We ran r2SCAN on P42/nmc-phase ZrO2 whose cation sites are 6.25% La and whose O sites are 1.56% vacant, the vacancies compensating the dopant (on a (111) polar-phase template at +3% epitaxial strain, in its own energetically favored orientation, one Zr30La2O63 quasirandom configuration) (remark: the same calculation in r2SCAN+rVV10 missed its lab check; the tetragonal cell is distorted, and is tetragonal only on average) and found that its E_rel (reference: monoclinic film) is 14.7 meV per formula unit.